Simulation summary

| Compound | Space group | Case | Method | Result |
|---|---|---|---|---|
| tetragonal HfNiGe | P4/nmm, tetragonal | - | r2SCAN | E_form -0.7 eV atom⁻¹ |
| rhombohedral Au2CuSn4 | R-3m, rhombohedral | - | AM05 | atomic volume 22 A^3/atom |
| MgHg5Se2Te4 | P3m1 | - | HSEsol | theoretical band gap 0.0 eV |
| monoclinic ordered Sc0.75In0.25N | C2/c, monoclinic | -1.5% (001) biaxial strain | mBJ | theoretical lowest direct bandgap 2.021 eV |